DFT results

formula & symmetry & system & method & remark & result & measured \\
\hline
cubic Laves phase Cr₂Nb & - & Ta_Nb center, 1 in every 8 substituted & PBE & - & ΔE_sub -0.25 eV & - \\
HfTiO4 & P21 & Nb substituting for Ti, 25% Nb & PBE & - & net magnetic moment of the simulation cell (spin only) 1 Bohr magnetons; largest single-site spin moment (m_max) 0.296 Bohr magnetons & - \\
tungsten disulfide (WS₂) & P6₃/mmc, No. 194 & - & PBE0@PBE & - & theoretical bandgap energy 2.00 eV & band gap = 1.4 eV (indirect, bulk) \\
Sn₃S₂Se₄ & Cm, No. 8 & sheet, 2-layer & PBE+D3(BJ) & doubtful & VBM depth below vacuum 5.85 eV & - \\